Calculated properties

[r2SCAN] intermetallic TiWMoAl9 in Fmm2, neutral point defect V_Al (next to 8 Al, 2 Mo and 2 Ti), relative to the pure elements, supercell of 36 atoms: formation energy E_f = 1.45 eV
[HSE06] HfCrAlC in P-6m2, neutral Al interstitial, 32-atom cell, from the pure elements (remark: doubtful: it includes the strain energy of another functional's geometry): formation energy E_f = 1.03 eV
[SOGGA] RbSbS2 in P-1, neutral point defect V_Rb (site 1 of 2), relative to the pure elements, supercell of 32 atoms (remark: doubtful: it includes the strain energy of another functional's geometry): formation energy E_f = 3.30 eV
[PBEsol] KNaSr2Br6 (potassium sodium strontium bromide) in R3, neutral point defect V_Br (site 2 of 2), relative to the pure elements, supercell of 30 atoms: formation energy E_f = 4.12 eV
[SevenNet-l3i5 (machine-learned potential)] MgCdO2 (magnesium cadmium oxide) in I-42d, neutral point defect V_Mg, relative to the pure elements, supercell of 32 atoms: formation energy E_f = 7.87 eV
[PBEsol] intermetallic Nb5Mo3 in P4/mmm, neutral point defect C_i, in the niobium-rich limit, using a cell of 32 atoms: formation energy E_f = 0.28 eV
[r2SCAN] UV2 in Fd-3m, neutral V vacancy, 24-atom cell, V-rich: formation energy E_f = -0.53 eV
[PBEsol] Pb5SSe3Te in I4mm, neutral point defect H_i, relative to the pure elements, supercell of 30 atoms: formation energy E_f = 1.52 eV
[HSE06] intermetallic Ag7Sn in Fm-3m, neutral point defect C_i, in the silver-rich limit, using a cell of 32 atoms (remark: doubtful: it includes the strain energy of another functional's geometry): formation energy E_f = 4.36 eV
[PBEsol] Sc3SeS2 in Immm, neutral point defect V_Sc (site 2 of 2), relative to the pure elements, supercell of 30 atoms: formation energy E_f = 1.12 eV
[PET-OMat-S+D3(BJ) (machine-learned potential)] Zr2PdS4 in I41/amd, neutral S vacancy, 28-atom cell, from the pure elements: formation energy E_f = 3.84 eV
[OFR2] Sr2Cu4InGe3 in P-4m2, neutral Ge vacancy (4-fold site), 30-atom cell, from the pure elements (remark: doubtful: it includes the strain energy of another functional's geometry): formation energy E_f = 1.36 eV